| crystal | space group | system | functional | remark | result |
|---|---|---|---|---|---|
| Si vacancy on Si-terminated fluorite NiSi2(111) | - | unreconstructed, termination with the lowest surface energy | RPBE + transition-state theory with r²SCAN vibrations | the same calculation in r2SCAN missed its lab check on pure metals' adatoms; this ideal face wouldn't be stable in equilibrium | log10 of the defect diffusivity in cm²/s at 300 °C -11.0 |
| β-Si3N4 | - | point defect Si_{N}, charge 0, spin 1/2, on the N site with 3 Si at a mean 1.73 Å, about C3h symmetry, nucleus: N with 3 Si at 1.76 Å, 2.83 Å from the atom with the most spin, mean of 2 alike | DD-PBE0 on HSE06 geometries | this charge is never the stable one | ¹⁴N isotropic hyperfine coupling constant 22.1 MHz; ¹⁴N anisotropic hyperfine constant b (A∥ = a + 2b) 4.54 MHz; ¹⁴N nuclear quadrupole coupling constant -2.23 MHz; atomic spin population (Voronoi partitioning) 0.097 electrons |
| adsorbed NHN on Ru(0001) | - | - | rev-vdW-DF2 | - | closest N(ads)–Ru(surf) contact 2.00 Å; N–N bond distance in the adsorbate 1.33 Å; intra-adsorbate N–H bond length 1.04 Å |
| Br substituting for one Pd atom at a depth of 3.9 Å in Pd(100) | - | - | r²SCAN+rVV10 on rescaled rev-vdW-DF2 geometries | the same calculation in rev-vdW-DF2 missed its lab check on pure metals | incorporation energy of Br in place of Pd (Br supplied by gaseous HBr minus ½ H2, displaced atom going to crystalline Pd) 1.51 eV |
| HCl adsorbed on fluorinated hexagonal La2O3(0001), with 15.0 F per nm² | - | coverage 0.83 per nm², intact | ωB97M-V//r²SCAN+rVV10 | not checked against measurements; one of several forms of this termination; the surface is metastable, as it has a lower form; at best metastable, as a reacted form is lower in r2SCAN+rVV10 | adsorption energy, defined as E(adsorbate/surface) − E(surface) − E(free adsorbate) -0.39 eV |
| the gas-phase dissociative ionization e⁻ + TiCl2Br2 → TiClBr2 + Cl⁺ + 2 e⁻ | - | - | B2GP-PLYP-D3(BJ)//ωB97X-D3(BJ) | not checked against measurements | 0 K thermochemical limit for the reaction 16.98 eV |
| the reaction SiCl2N(CH3)2* → SiClN(CH3)2* + Cl* on Co/Si-terminated CoSi(100) | - | - | r²SCAN+rVV10//rev-vdW-DF2 | not checked against measurements; the slab's lower magnetic state isn't used | reaction energy with each species adsorbed separately 0.12 eV |
| amorphous InGaZnO4 with a low mass density of 4.75 g cm⁻³ | - | O atom (bonded to 1 In, 1 Ga and 1 Zn; 2.19 Å from the defect) at an O vacancy holding one H (charge -1; as H on metal; the missing O was bonded to 1 Ga and 3 Zn; nearest metals Ga at 1.7 Å, Zn at 1.8 Å, Zn at 2.1 Å, Ga at 3.7 Å and In at 3.7 Å) | DFT (r2SCAN) | such values missed their lab check; a learned potential made the glass; it may ionize in a larger cell; metals trap two of the electrons, and in HSE06 such forms are almost never as stable as charge +1 | ¹⁷O quadrupolar coupling constant C_Q 4.87 MHz; electric field gradient asymmetry parameter 0.73 |
| CH3CO* → CH3* + CO* over Ni-terminated δ-Ni2Si (100) (b < a < c) | - | - | rev-vdW-DF2 | this method missed its lab check | reaction barrier measured from the adsorbed reactant 0.91 eV |
| Al–Sc co-doped polar o-phase Hf0.5Zr0.5O2 (Pca2_1) with Al on 6.25% and Sc on 6.25% of cation sites, compensated by vacancies on 3.12% of O sites | - | zero external stress, random alloy modelled by one Hf14Zr14Al2Sc2O62 SQS | DFT (LDA) | not checked against measurements; a more distorted form of the stress-free polar phase is lower | average ion-clamped dielectric constant ε∞ 5.19 |
| HBr adsorbate on a fluorinated anatase TiO2(101) slab with 5.2 nm⁻² terminal F and 5.2 nm⁻² bridging F | - | adsorbed without dissociation, 0.86/nm² | r²SCAN+rVV10 | - | E_def(surface) 0.01 eV; energy cost of distorting the adsorbate from its free geometry to its adsorbed geometry 0.00 eV; E_int between the deformed adsorbate and surface -0.22 eV; dispersion component of the adsorption energy from the nonlocal correlation functional -0.12 eV; ZPE change on adsorption 0.02 eV; highest-frequency harmonic mode of the adsorbate 2605 cm-1 |
| the gas-phase reaction InCl2(NHiPr) → InCl2(NH2) + propene | - | - | ωB97M-V//PBE0-D3(BJ) | not checked against measurements | reaction enthalpy at 298 K 66.2 kJ mol⁻¹; reaction free energy at 298 K and 1 bar 13 kJ mol⁻¹; reaction free energy at 500 K and 1 bar -26 kJ mol⁻¹; reaction free energy at 700 K and 1 bar -66 kJ mol⁻¹ |
| amorphous SiO2 with 4.1 OH per 100 Å² of surface | - | reaction [C4H12NSi]* + Mo(PhEt)2 → [C4H12NSi]Mo(PhEt)* + PhEt (Mo(PhEt)2 = bis(ethylbenzene)molybdenum) at a full inhibitor layer of bis(dimethylamino)dimethylsilane (bound by SiMe2(NMe2)2 + H* → SiC4H12N* + C2H7N; 2.1 per nm²), in-plane cell area 1.45 nm², pressure of the gas 10 Pa | transition-state theory on r²SCAN+rVV10 | not checked against measurements; from a constrained structure, not a true saddle; one patch of a glass that a learned potential made; the slab has a lower form; with estimated vibrations | Arrhenius activation energy referenced to the adsorbed state at 250 °C 1.95 eV; base-10 logarithm of the Arrhenius A factor for reaction from the adsorbed precursor state in s⁻¹ at 250 °C 12.7; common logarithm of the forward reaction rate coefficient (per second, from the adsorbed state) at 250 °C -6.1; log10 of the reaction probability per surface collision at 250 °C -19.2 |
| amorphous In-Ga-Zn oxide (In:Ga:Zn = 2:3:1) | - | O atom (bonded to 2 Ga and 1 Zn; 3.09 Å from the defect) at an O vacancy (charge 0; the missing O was bonded to 1 In and 2 Ga; nearest metals Ga at 1.4 Å, Ga at 1.7 Å, In at 2.3 Å, Ga at 3.5 Å and Zn at 3.6 Å) | HSE06 on r²SCAN geometries | such values missed their lab check; a learned potential made the glass | ¹⁷O quadrupolar coupling constant C_Q 6.65 MHz |
| cubic W | Im-3m, cubic | [1-11] step on the (110) surface, no reconstruction, monolayer-high | RPBE on rescaled PBEsol geometries | the same calculation in r2SCAN+rVV10 missed its lab check | step formation energy β per unit length extrapolated to infinite terrace width from 6.4–14.2 Å wide terraces 174.8 meV/Å |
| monoclinic HfO2 | P21/c | C on O's site next to C on O's site, charge -1, at a 4-fold site of O and a 3-fold site of O, C1 symmetry, local vibrational mode: the only one, mainly a stretch of C-C | DFT (r2SCAN) | its lab check passed, but had no case like this | harmonic frequency 1074 cm-1; harmonic vibrational frequency with carbon-13 substituted for both of the defect's carbon-12 atoms 1032 cm-1 |
| 4H-SiC | - | H_{i}-P_{Si} complex, at a hexagonal (h) Si lattice site, total spin moment 0 μB in the +2 charge state and 1 μB in the +1 charge state, a metastable rather than ground state in the +2 charge state | DFT (r2SCAN) | one charge is never the lowest (negative U); the pair isn't bound at some charges; one vibration describes it poorly; such values missed their lab check | Huang–Rhys factor in charge state +2, starting from the geometry of charge state +1 10; effective phonon frequency ħΩ for charge state +2 in the +2/+1 configuration coordinate diagram 118 meV; effective phonon frequency ħΩ for charge state +1 in the +2/+1 configuration coordinate diagram 111 meV |
| electron-attachment-induced fragmentation of vapor-phase MoH2F into MoHF⁻ and neutral H | - | - | ωB97M-V//ωB97X-D3(BJ) | not checked against measurements | 0 K thermochemical limit for the reaction 1.37 eV |
| periclase (MgO) | - | point defect Ti_{Mg}, ground-state configuration in each charge state | DD-r²SCAN | not checked against measurements | defect relaxation volume in charge state +1 at EF = E_VBM 2.4 Å³; relaxation volume of the defect with charge +1, electron chemical potential at the CBM 12.7 Å³ |
| wurtzite-structure Al0.75Sc0.25N containing 2.08 at.% magnesium and 2.08 at.% hafnium relative to total cations | - | zero external stress, random alloy modelled by one Al34Sc12HfMgN48 SQS | r²SCAN+rVV10 | the same calculation in HSE06 missed its lab check | calculated bandgap (counting any defect levels) 3.86 eV |
| wurtzite Al0.75Sc0.25N with Hf on 6.25% of the cation sites and compensating vacancies on 2.08% of the cation sites | - | (0001) film at -2% biaxial strain, one quasi-random Al32Sc12Hf3N48 cell, single domain | DFT (LDA) | not checked against measurements | stiffness matrix element C11 315 GPa; stiffness matrix element C12 174 GPa; stiffness matrix element C13 137 GPa; stiffness matrix element C33 229 GPa; stiffness matrix element C44 90 GPa |
| Si(100)-(2×1) with H-Si-Si-H surface dimers (one H per dimer atom) | - | reaction B2H6 → B2H5* + H* (opening one of the surface's Si-Si bonds), A = 1.18 nm² per cell | ωB97M-V//r²SCAN+rVV10 | not checked against measurements | ΔE, separated reactants → adsorbed products 0.56 eV |
| gas-phase dissociative electron attachment e⁻ + InMe(vinyl) → In(vinyl)⁻ + CH3 | - | - | r²SCAN-D4//ωB97X-D3(BJ) | not checked against measurements | 0 K thermochemical limit for the reaction 0.64 eV |
| AlN in the NaCl (B1) structure containing 16.7% dysprosium on the metal sites | - | zero external stress, random alloy modelled by one Al40Dy8N48 SQS | HSE06 on r²SCAN+rVV10 geometries | the same calculation in r2SCAN+rVV10 missed its lab check | energy relative to the wurtzite phase 394.0 meV per formula unit |